DFT results

GdYbCd$_2$ (Fm-3m) / r2SCAN / plasma frequency 2.78 eV / rms Fermi velocity 3.19 ×10⁵ m/s / resistivity times mean free path 22.7 ×10⁻¹⁶ Ω m²
HoCo3B2 (P6/mmm) / r2SCAN / plasma frequency 3.03 eV / rms Fermi velocity 3.36 ×10⁵ m/s / resistivity times mean free path 19.9 ×10⁻¹⁶ Ω m² / lowest plasma frequency 1.96 eV / highest plasma frequency 4.46 eV / resistivity times mean free path along best axis 9.46 ×10⁻¹⁶ Ω m²
Fe$_3$AlGe (R-3m) / r2SCAN / plasma frequency 1.31 eV / rms Fermi velocity 1.78 ×10⁵ m/s / resistivity times mean free path 56.1 ×10⁻¹⁶ Ω m² / lowest plasma frequency 1.31 eV / highest plasma frequency 1.32 eV / resistivity times mean free path along best axis 54.6 ×10⁻¹⁶ Ω m²
Au$_8$SnSb$_2$ (P-1) / r2SCAN / plasma frequency 5.11 eV / rms Fermi velocity 7.56 ×10⁵ m/s / resistivity times mean free path 15.2 ×10⁻¹⁶ Ω m² / lowest plasma frequency 4.55 eV / highest plasma frequency 5.63 eV / resistivity times mean free path along best axis 12.7 ×10⁻¹⁶ Ω m²
NbNi$_2$TeSe$_2$ (P2$_1$/m) / r2SCAN+rVV10 / plasma frequency 1.82 eV / rms Fermi velocity 2.08 ×10⁵ m/s / resistivity times mean free path 33.6 ×10⁻¹⁶ Ω m² / lowest plasma frequency 1.03 eV / highest plasma frequency 2.50 eV / resistivity times mean free path along best axis 19.7 ×10⁻¹⁶ Ω m²
Rh$_3$IrB$_3$ (R-3) / r2SCAN / plasma frequency 3.55 eV / rms Fermi velocity 3.49 ×10⁵ m/s / resistivity times mean free path 14.3 ×10⁻¹⁶ Ω m² / lowest plasma frequency 3.15 eV / highest plasma frequency 3.73 eV / resistivity times mean free path along best axis 13.2 ×10⁻¹⁶ Ω m²
Pd$_8$GeSb$_2$ (C2/m) / r2SCAN / plasma frequency 4.43 eV / rms Fermi velocity 5.82 ×10⁵ m/s / resistivity times mean free path 15.7 ×10⁻¹⁶ Ω m² / lowest plasma frequency 3.45 eV / highest plasma frequency 4.95 eV / resistivity times mean free path along best axis 13.8 ×10⁻¹⁶ Ω m²
NiRhSn2 (P-3m1) / r2SCAN / plasma frequency 6.75 eV / rms Fermi velocity 8.58 ×10⁵ m/s / resistivity times mean free path 9.40 ×10⁻¹⁶ Ω m² / lowest plasma frequency 4.72 eV / highest plasma frequency 7.57 eV / resistivity times mean free path along best axis 7.55 ×10⁻¹⁶ Ω m²
BaCu4Ga2 (I4/mcm) / r2SCAN / plasma frequency 4.31 eV / rms Fermi velocity 5.04 ×10⁵ m/s / resistivity times mean free path 15.0 ×10⁻¹⁶ Ω m² / lowest plasma frequency 4.08 eV / highest plasma frequency 4.73 eV / resistivity times mean free path along best axis 12.0 ×10⁻¹⁶ Ω m²
Y$_2$NiSb (Pnma) / r2SCAN / plasma frequency 1.93 eV / rms Fermi velocity 2.05 ×10⁵ m/s / resistivity times mean free path 30.0 ×10⁻¹⁶ Ω m² / lowest plasma frequency 1.73 eV / highest plasma frequency 2.23 eV / resistivity times mean free path along best axis 22.4 ×10⁻¹⁶ Ω m²
Ba$_3$Pd$_4$Zn$_2$ (C2/m) / r2SCAN / plasma frequency 3.42 eV / rms Fermi velocity 4.74 ×10⁵ m/s / resistivity times mean free path 21.4 ×10⁻¹⁶ Ω m² / lowest plasma frequency 2.45 eV / highest plasma frequency 4.17 eV / resistivity times mean free path along best axis 15.9 ×10⁻¹⁶ Ω m²
MnSn$_3$ (P-1) / r2SCAN / plasma frequency 3.69 eV / rms Fermi velocity 5.09 ×10⁵ m/s / resistivity times mean free path 20.0 ×10⁻¹⁶ Ω m² / lowest plasma frequency 2.61 eV / highest plasma frequency 4.45 eV / resistivity times mean free path along best axis 14.2 ×10⁻¹⁶ Ω m²